First-principles data

Formula  Space group  Functional  Result
V13Al3  Amm2  r²SCAN  log moment slope with log volume 2.45; hydrostatic bulk modulus 144 GPa
RhAsP  No. 14  r²SCAN  nearest neighbours (As–P) 2.34 Å; nearest neighbours (Rh–P) 2.40 Å
Mg2Ir3PtSn4  P-4m2  r²SCAN  colour CIELAB (L*) 80; colour CIELAB (a*) -1; colour CIELAB (b*) 2; colour CIELAB (C*) 2
C12H16N3O2  No. 15  r²SCAN+rVV10  energy above hull 279 meV/atom; cohesive energy 4.63 eV/atom; density 1.39 g/cm³
Pt3LaGe  No. 107  r²SCAN  states at Fermi level with spin-orbit coupling 0.57 per eV per atom
RuTl2Br2Cl4  No. 12  r²SCAN+rVV10  net moment 0.00 μB/atom
ordered CaMg1.5Cd0.5  No. 194  r²SCAN  mean Bader charge (Ca) 1.27 e; mean Bader charge (Mg) 0.14 e; mean Bader charge (Cd) -2.95 e
HgCuKCl5  No. 15  r²SCAN+U+rVV10  mean Bader charge (K) 0.88 e; mean Bader charge (Cu) 1.00 e; mean Bader charge (Hg) 0.97 e; mean Bader charge (Cl) -0.57 e
Fe6Ge2C  No. 123  r²SCAN  permittivity at 633 nm (ε1) -0.04; permittivity at 633 nm (ε2) 22
PtIrNi6  No. 123  r²SCAN  electrons per atom (filled shells, Ni 3d) 8.7; band centre from the Fermi level (filled shells, Ni 3d) -2.34 eV; electrons per atom (filled shells, Ir 5d) 8.1; band centre from the Fermi level (filled shells, Ir 5d) -3.41 eV; electrons per atom (filled shells, Pt 5d) 9.1; band centre from the Fermi level (filled shells, Pt 5d) -3.87 eV
C6H6CuN2O4  No. 15  r²SCAN+rVV10 shifted to the HSE06 gap  refractive index at 589 nm (at 27° from c) 1.63; refractive index at 589 nm (along b) 1.76; refractive index at 589 nm (at 62° from a) 1.77
ThBaNa2Te4  No. 10  r²SCAN+rVV10  energy of formation -1.50 eV/atom